Simulation summary

Crystal & Space group & Case & Theory & Result \\
\hline
BaPtAuBi2 & - & (100) film, about 10 Å thick (on the ordered crystal's own axes) & PBEsol & density of states within about 0.2 eV of the Fermi level 0.495 states/eV per atom \\
Zr2RhAu6 & C2/m & - & OFR2 & density of states within about 0.2 eV of the Fermi level 0.416 states/eV per atom \\
Sc3Zr & - & (0001) film, about 8 Å thick & WC & density of states within about 0.2 eV of the Fermi level 1.754 states/eV per atom \\
ZnRh2Y2(100) surface & No. 15 & 9.5 Å film & HSEsol & density of states within about 0.2 eV of the Fermi level 0.472 states/eV per atom \\
RhFeS4(001) surface & No. 14 & 11.0 Å film & PBEsol & density of states within about 0.2 eV of the Fermi level 0.410 states/eV per atom; spin polarisation near the Fermi level 0.65 %; largest spin moment on one atom 0.503 μB \\
CoLa2Ba & No. 164 & - & LDA & density of states within about 0.2 eV of the Fermi level 1.061 states/eV per atom; mean Fermi velocity 2.502 10⁵ m/s \\
BaSrAu4 & P6/mmm & (11-20) surface, 9.5 Å film & TASK & density of states within about 0.2 eV of the Fermi level 0.216 states/eV per atom \\
CoAuIn3 & P3m1 & (11-20) surface, 4.5 Å film & PBEsol & density of states within about 0.2 eV of the Fermi level 0.805 states/eV per atom \\
Sn4AgRh2(10-11) surface & No. 166 & 7.3 Å film & HSE06 & density of states within about 0.2 eV of the Fermi level 0.400 states/eV per atom \\
Ag7Au3(100) surface & No. 12 & 14.4 Å film & r2SCAN & density of states within about 0.2 eV of the Fermi level 0.299 states/eV per atom \\
InZn2Sb2(10-11) surface & No. 164 & 13.4 Å film & HSEsol & density of states within about 0.2 eV of the Fermi level 0.314 states/eV per atom \\
Y5GeTe4 & I4/m & (001) surface, 9.0 Å film & HSEsol & density of states within about 0.2 eV of the Fermi level 0.384 states/eV per atom \\
TiWHf2C4 & No. 160 & - & LDA & density of states within about 0.2 eV of the Fermi level 0.257 states/eV per atom \\
Pd2LaGeSb(110) surface & No. 129 & 6.7 Å film & r2SCAN & density of states within about 0.2 eV of the Fermi level 0.739 states/eV per atom \\
MoTa5 & No. 12 & - & HSE06 & density of states within about 0.2 eV of the Fermi level 0.902 states/eV per atom \\
FeCo5 & - & (010) film, about 10 Å thick & r2SCAN & density of states within about 0.2 eV of the Fermi level 0.615 states/eV per atom; spin polarisation near the Fermi level -69.11 %; largest spin moment on one atom 2.937 μB \\